Computed values

| compound | symmetry | theory | result |
|---|---|---|---|
| monoclinic FeRbS2 | C2/c, monoclinic | r2SCAN+rVV10 shifted to the HSE06 gap | refractive index at 589 nm (along b) 2.27; refractive index at 589 nm (nearly perpendicular to the bc plane) 2.34; refractive index at 589 nm (at 3° from c) 2.67 |
| triclinic Li2Fr2GeO4 | P-1, triclinic | r2SCAN shifted to the HSE06 gap | refractive index at 589 nm (at 34° from b) 1.78; refractive index at 589 nm (at 45° from a) 1.79; refractive index at 589 nm (at 39° from c) 1.80 |
| Rb2CdZnCl6 | R-3 | r2SCAN+rVV10 shifted to the HSE06 gap | refractive index at 589 nm (across c) 1.83; refractive index at 589 nm (along c) 1.82 |
| trigonal Cs3NaC2O6 | P-3m1, trigonal | r2SCAN shifted to the HSE06 gap | refractive index at 589 nm (across c) 1.66; refractive index at 589 nm (along c) 1.55 |